{"formula": "wolframite-type FeVO4", "sg": "P2/c", "case": "(001) surface, 7.1 Å film", "xc": "HSE06", "remark": "not the ground state", "largest on-site spin moment [μ_B]": 4.079}
{"formula": "MgTa2O6", "sg": "P42/mnm", "case": "Mn substituting for Mg, 1 in 4", "xc": "EV93", "remark": "doubtful: differences from other cells or methods may come from unequal k-meshes, smearings or other settings", "largest on-site spin moment [μ_B]": 4.452}
{"formula": "ordered ReO3-type ZrFeF6", "xc": "r2SCAN+rVV10", "largest on-site spin moment [μ_B]": 3.654}
{"formula": "orthorhombic Pb3RuO6", "sg": "Cmc21", "xc": "LDA", "largest on-site spin moment [μ_B]": 0.965}
{"formula": "Sc2V2O7", "sg": "C2/m", "xc": "r2SCAN", "largest on-site spin moment [μ_B]": 0.834}
{"formula": "orthorhombic GdF3(100) slab", "case": "9.8 Å slab", "xc": "PBEsol+SOC", "largest on-site spin moment [μ_B]": 6.760, "magnitude of the largest atomic orbital magnetic moment [μ_B]": 0.013}
{"formula": "monoclinic Ge5Si2", "sg": "Cm", "case": "neutral germanium vacancy (V(Ge)) (site 7 of 10), 42-atom supercell", "xc": "LDA", "largest on-site spin moment [μ_B]": 0.000}
{"formula": "tetragonal NiCs2Br5(100) slab", "sg": "I4mm", "case": "11.3 Å slab", "xc": "HSE06", "largest on-site spin moment [μ_B]": 1.180}
{"formula": "monoclinic SnBi2FeO6", "sg": "P21/c", "xc": "HSE12s", "largest on-site spin moment [μ_B]": 3.634}
{"formula": "orthorhombic VCa2O4(010) slab", "sg": "Pbam", "case": "9.2 Å slab", "xc": "PBEsol", "largest on-site spin moment [μ_B]": 0.810}
{"formula": "monoclinic Sn4MnTe2Se3", "sg": "Cm", "xc": "r2SCAN", "largest on-site spin moment [μ_B]": 4.433, "ΔE_mix vs. I4 MnSn4Te5 and I4 MnSn4Se5 [meV per atom]": 19.97}
{"formula": "6H-perovskite Ru2Ba3NaO9", "case": "antimony on the ruthenium site (Sb(Ru)), substituted fraction x = 1/4", "xc": "r2SCAN", "remark": "not the ground state", "largest on-site spin moment [μ_B]": 1.302}